First-principles data

Calculations on interstitial H in MnBe2P2 (space group Pnnm) with r²SCAN yield a binding energy of a single interstitial H atom of -1.38 eV, a volume change on inserting one H atom of 2.8 Å3 and a net cell magnetic moment change ΔM for one added H atom of 0.22 Bohr magnetons. With evGW0, we obtain for triclinic Pb8Cr7OsO32 (space group P1) a calculated band gap of 1.7 eV.